Calculated properties

| Compound | Symmetry | System | Theory | Result |
|---|---|---|---|---|
| Fe12Pt3Pd | I4/mmm | +1% uniaxial strain along [001] | EAM (force field) | mean atomic volume 12 Å³/atom |
| monoclinic CoAu<sub>2</sub>Cu | C2/m | under 3 GPa | DFT-PBEsol | near-Fermi-level density of states (DOS, window half-width ≈ 0.2 eV) 0.998 states/eV per atom; near-E<sub>F</sub> spin polarization -72.18 %; highest spin magnetic moment among all atomic sites 1.705 μ_B |
| orthorhombic Pb<sub>2</sub>ZrTiO<sub>6</sub> | Pmm2 | +2.25% shear, axes [100] and [001] | DFT (LDA) | calculated direct gap E<sub>g</sub>,dir 2.367 eV |
| CoNiAl2 | P4/mmm | +3% shear strain between [100] and [001] | PW91 | near-Fermi-level density of states (DOS, window half-width ≈ 0.2 eV) 0.458 states/eV per atom; avg. Fermi velocity v<sub>F</sub> 4.879 10⁵ m/s; near-E<sub>F</sub> spin polarization 20.22 %; highest spin magnetic moment among all atomic sites 0.530 μ_B |
| Sn3Ge4Si3 | Cm | +0.8% biaxial strain in the (100) plane | DFT-PBE | lattice parameter a 13.88 Å; length of lattice vector b 4.239 Å; c-axis lattice parameter 10.38 Å; D<sub>calc</sub> 4.581 g cm⁻³; mean nearest-neighbour distance 2.532 Å; minimum first-shell distance around Sn 2.597 Å |
| monoclinic CdZn<sub>2</sub>SSe<sub>2</sub> | Cm | +0.5% [100] uniaxial strain | DFT-PBEsol | mean atomic volume 23 Å³/atom |
| Ga3AlO6 | Cm | +1.5% biaxial strain in the (001) plane | DFT (LDA) | mean atomic volume 10 Å³/atom |
| monoclinic Re<sub>4</sub>S<sub>3</sub>Se<sub>5</sub> | Cm | - | PBE+D3(BJ) | D<sub>calc</sub> 9.081 g cm⁻³; mean nearest-neighbour distance 2.438 Å; lattice parameter a 25.67 Å; length of lattice vector b 3.086 Å; c-axis lattice parameter 5.858 Å; angle β between the conventional lattice vectors a and c 103.1 deg |
| trigonal SnGe | P3m1 | - | WC | VRH shear modulus G 25.56 GPa; Young's modulus (Voigt–Reuss–Hill average) 65.76 GPa; c<sub>11</sub> 84.71 GPa; c<sub>12</sub> 35.99 GPa; c<sub>13</sub> 30.21 GPa; c<sub>33</sub> 99.72 GPa |
| trigonal YScGaN<sub>3</sub> | P3m1 | constrained to the YScInN<sub>3</sub> lattice | DFT (LDA) | hole effective mass (harmonic mean over directions) 0.597 m_e |
| orthorhombic BiPb<sub>2</sub>TaO<sub>6</sub> | Amm2 | - | SevenNet-l3i5 (machine-learned potential) | lowest zone-center optical phonon frequency (negative if imaginary) 31.87 1/cm |
| hexagonal Nb<sub>5</sub>C<sub>6</sub> | P6<sub>3</sub>/mcm | - | DFT-PBEsol | near-Fermi-level density of states (DOS, window half-width ≈ 0.4 eV) 0.322 states/eV per atom |
| monoclinic IrNi<sub>3</sub>Ge<sub>2</sub>Si<sub>2</sub> | Pm | - | DFT-PBEsol | near-Fermi-level density of states (DOS, window half-width ≈ 0.2 eV) 0.283 states/eV per atom |
| B3 CaTe | - | - | PET-OMat-S (machine-learned potential) | relative energy (rocksalt phase = 0) 240.1 meV atom⁻¹ |
| YTaO4 | Pmn21 | - | SevenNet-0 (machine-learned potential) | lowest zone-center optical phonon frequency (negative if imaginary) 20.62 1/cm |
| orthorhombic In<sub>4</sub>N<sub>3</sub>As | Pmm2 | - | DFT-PBEsol | first-shell In bond distance (max.) 2.215 Å |